Q: What does DFT-LDA give for rock-salt strontium monotelluride (biaxial ε∥ = +1.6%, (001) plane) (remark: doubtful)?
A: The me* is 0.34 m_e.

Q: What does DFT (PBEsol) give for Ge3N8Zr3 [R-3m]?
A: The me* is 0.54 m_e.

Q: What does DFT-LDA give for 27R-carborundum?
A: The me* is 0.39 m_e.
Measurements on SiC (α, P63mc) find an electron mass of 0.6 m_e (averaged effective mass).

Task: estimate the DFT (PBEsol) result for rhombohedral Ba2BiO6Ta (+2% uniaxial deformation along [0001]).
Answer: me* 0.48 m_e

Task: estimate the DFT (PBE) result for inverse spinel MgGa2O4 [Imma] (+0.75% uniaxial strain along [001]) (remark: doubtful: the differences between the cells may be largely numerical noise or rounding).
Answer: me* 0.25 m_e

Q: What does DFT (PBEsol) give for GeO8SiSn2 [Pm] (biaxial ε∥ = -0.75%, (001) plane)?
A: The me* is 0.25 m_e.

Q: What does DFT (PBE) give for MgZnTe2 [P3m1]?
A: The me* is 0.12 m_e.

Q: What does DFT (PBEsol) give for fluorite-type SnO2 [Fm-3m] (on the lattice of ZrO2)?
A: The me* is 0.12 m_e.
In experiments on unstrained SnO2 (P42/mnm), the electron mass is 0.3 m_e (density-of-states).

Task: estimate the revTPSS result for Li7NaO4 [Cm].
Answer: me* 0.61 m_e

Task: estimate the PBE+D4 result for Mg3Zn5S7Se [P3m1].
Answer: me* 0.19 m_e

Q: What does r2SCAN+D3(BJ) give for silver vanadium trioxide (AgVO3) [Fd-3m] (fixed AgTaO3 cell)?
A: The me* is 0.52 m_e.

Q: What does PBE+U give for KO6ScTi2 [Pmm2]?
A: The me* is 1.54 m_e.

Task: estimate the DFT (PBE) result for AlGaIn2O6 [P-6m2] (+0.8% uniaxial deformation along [0001]).
Answer: me* 0.22 m_e

Q: What does LDA+SOC give for WSSe [P-6m2] (-2% biaxial strain in the (0001) plane)?
A: The me* is 0.43 m_e.

Q: What does DFT (PBEsol) give for AuO2Sc [R-3m] (remark: doubtful)?
A: The me* is 0.36 m_e.

Task: estimate the DFT (PBEsol) result for HfO6Sr2Ti [Amm2] (biaxial ε∥ = -2.4%, (010) plane).
Answer: me* 1.34 m_e

Q: What does DFT (PBEsol) give for hexagonal yttrium monoaluminate (-0.8% uniaxial deformation along [1-100])?
A: The me* is 0.40 m_e.

Q: What does GFN1-xTB (tight binding) give for Ge5Si [Imm2] ((001) plane strained biaxially by +1%, remaining dimensions unchanged) (remark: doubtful: the gap is so narrow that the bands may be inverted)?
A: The me* is 0.32 m_e.

Task: estimate the r2SCAN meta-GGA result for O6Sr2TiZr [P4/mmm] (remark: doubtful).
Answer: me* 0.73 m_e

Task: estimate the GFN1-xTB (tight binding) result for Ge5Si9 [R3m] (+0.75% uniaxial deformation along [0001]).
Answer: me* 0.34 m_e

Task: estimate the LAK result for a 2D sheet of BrINbO (in-plane εxx = εyy = +1.5%).
Answer: me* 0.62 m_e

Q: What does DFT (PBE) give for Pb4SSe2Te [R3m] (+1% biaxial strain in the (0001) plane, other dimensions held) (remark: doubtful)?
A: The me* is 0.14 m_e.

Task: estimate the GLLB-SC result for S4SnSr2 [Ama2] (+2% uniaxial deformation along [100]).
Answer: me* 0.59 m_e

Q: What does DFT-LDA give for CdO2Pb [P4mm] (remark: doubtful)?
A: The me* is 0.77 m_e.